Calculated properties

beta-Mn-type Mo₃Al₂C | TM | density of states within about 0.4 eV of the Fermi energy: 0.663 states/eV per atom
YSc2InC in P4/mmm | MACE-MPA-0 (machine-learned potential) | lowest zone-centre optic mode frequency (negative when imaginary): 92.97 cm⁻¹
Rh₅Ag₃ intermetallic in No. 25 | GGA-PBEsol | mean atomic volume: 15 Å3/atom
Tl₂NbO₃F in No. 107 | LAK | mean atomic volume: 18 Å3/atom
InTi₄NiSe₈ (indium titanium nickel selenide) in No. 216 | optB88-vdW | magnetic moment per atom: 0.1 Bohr magnetons per atom
Kr in Fm-3m, at 2 GPa | rVV10 | conduction-band effective mass: 0.37 m_0; vs measured: Kr (solid, Fm-3m) at ambient pressure: electron mass 0.5 m_e (from Wannier series of methyl iodide impurity, impurity absorption spectra)
YRu₃Ni₂ intermetallic in No. 191 | v2-sregTM | density of states within about 0.2 eV of the Fermi energy: 1.066 states/eV per atom
Fe3B in I-42m | PET-OMat-S (machine-learned potential) | E_f: -0.2 eV/atom